DFT results

Formula	Symmetry	Method	m_e* [m_e]
C11H13N5NiOS4	P2_1	r²SCAN+rVV10	5.00
C14H20CoN18S2	P-1	r²SCAN+rVV10	37.00
AlNa3As2	Ibam	r²SCAN	0.19
C10H8CoN6O4S2	P-1	r²SCAN+rVV10	2.20
CsFePO4·6H2O	P1	r²SCAN+U	0.52
C22H10N8PtS8	P-1	r²SCAN+rVV10	11.00
PdNiLiF6	P4_2nm	r²SCAN+U	9.40
HoTl3I6	C2	r²SCAN+rVV10	0.61